DFT results

orthorhombic Mg4MnTaN6(010) surface (space group #43) was studied in r²SCAN, where its workfunction equals 4.66 eV.
Within r²SCAN, the (01-12) surface of Ti2Re (space group P-3m1) is found to have a workfunction of 3.97 eV.
monoclinic Cu2Te3(20-1) surface (space group #12) was studied in rev-vdW-DF2, where its workfunction equals 4.84 eV.
The (120) surface of RuBi2 (space group Pnnm) was studied in r2SCAN+rVV10, where its workfunction equals 4.16 eV.
Within r²SCAN, rhombohedral Sc3ZrN(0001) surface (space group #166) is found to have a workfunction of 3.77 eV.
Within r²SCAN, orthorhombic Cr2RhO6(100) surface (space group #65) is found to have a workfunction of 6.24 eV.
monoclinic Cs3C14(001) surface (space group #12) was studied in r²SCAN, where its workfunction equals 2.27 eV.
orthorhombic TiFeGe2(100) surface (space group #55) was studied in r²SCAN, where its workfunction equals 4.20 eV.
monoclinic NaCo3O6(001) surface (space group #12) was studied in GGA-PBEsol, where its workfunction equals 3.24 eV.
The (11-20) surface of AcCo2Al9 (space group P6/mmm) (no spin) was studied in r²SCAN, where its workfunction equals 4.11 eV.
Within r2SCAN+rVV10, orthorhombic TaNi2Te2(001) surface (space group #62) (no spin) is found to have a workfunction of 4.46 eV.
Within r2SCAN+rVV10, the (101) surface of La4LuON4 (space group C2/m) is found to have a workfunction of 1.98 eV.
Within r²SCAN, the (012) surface of Tm3Rh2Ge2 (space group Pbcm) is found to have a workfunction of 3.75 eV.
The (21-30) surface of YZrWOs3 (space group P63mc) was studied in r²SCAN, where its workfunction equals 3.79 eV.
Within r²SCAN, the (110) surface of ScWOs (space group Imma) is found to have a workfunction of 4.02 eV.
Within r²SCAN, the (010) surface of Ni4IrN (space group Cmmm) is found to have a workfunction of 4.84 eV.
orthorhombic HfIr(111) surface (space group #63) was studied in r²SCAN, where its workfunction equals 4.04 eV.
Within r²SCAN, the (331) surface of VW (space group Fd-3m) is found to have a workfunction of 4.47 eV.
Within r²SCAN, cubic Co3GaB(111) surface (space group #221) is found to have a workfunction of 4.95 eV.
tetragonal LaCuBi2(101) surface (space group #129) was studied in r2SCAN+rVV10, where its workfunction equals 4.15 eV.
orthorhombic PdPtTlIn(010) surface (space group #63) was studied in GGA-PBEsol, where its workfunction equals 4.22 eV.
hexagonal MgAu2Ga(10-13) surface (space group #194) was studied in r²SCAN, where its workfunction equals 4.35 eV.
The (10-10) surface of Ti2Cu2P3 (space group P63/mmc) was studied in r²SCAN, where its workfunction equals 4.56 eV.
The (102) surface of K4Sc14S21 (space group C2/m) was studied in r²SCAN, where its workfunction equals 3.32 eV.
Within r²SCAN, tetragonal VCu(103) surface (space group #129) is found to have a workfunction of 4.21 eV.
Within r²SCAN, the (11-22) surface of La5CSb3 (space group P63/mcm) is found to have a workfunction of 2.67 eV.
The (100) surface of TiRu7O16 (space group Immm) was studied in r²SCAN, where its workfunction equals 5.77 eV.
Within r²SCAN, cubic NiZnAs(110) surface (space group #216) (no spin) is found to have a workfunction of 4.76 eV.
hexagonal MoTe(13-40) surface (space group #176) was studied in r²SCAN, where its workfunction equals 5.10 eV.
tetragonal Na14Tl(110) surface (space group #136) was studied in r²SCAN, where its workfunction equals 2.76 eV.
rhombohedral LiB2C2(0001) surface (space group #166) was studied in r2SCAN+D4, where its workfunction equals 6.07 eV.
trigonal Li2Rh3Sn(02-21) surface (space group #164) was studied in r2SCAN+rVV10, where its workfunction equals 4.01 eV.